First-principles data

PBEsol gives YWN3 (#15) a mean atomic volume of 15 Å3/atom.